Computed values

According to PBEsol, Be2CdZnTe4 (#156) has a lowest optical phonon at the zone centre (negative if imaginary) of 27.73 cm⁻¹, a mean electronic relative permittivity of 8.130 and a long-wavelength refractive index (mean over directions) of 2.851.
According to PET-OMat-S (machine-learned potential), LaAg3Zn (#8) has a volume of 22 Å³/atom.